Simulation summary

formula, theory, remark, result
the gas-phase insertion TaF5 + SiCl2 → Ta(SiCl2F)F4, ωB97X-D3(BJ), -, reaction entropy at 298 K and 1 bar -149.3 J/(mol K); zero-point contribution to the reaction enthalpy 6.4 kJ/mol
reaction SiH2I* → SiHI* + H* on Si-terminated ZrSi2(021) (axes c < a < b), harmonic transition-state theory on optB88-vdW//rev-vdW-DF2, the same calculation in rev-vdW-DF2 missed its lab check on barriers, "log10 of the forward rate constant in s⁻¹ (200 °C) 7.2; log10 of the forward rate constant in s⁻¹ (300 °C) 8.2; log10 of the forward rate constant in s⁻¹ (400 °C) 8.9; log10 of the backward rate constant in s⁻¹ (300 °C, per site at unit coverages) 5.4"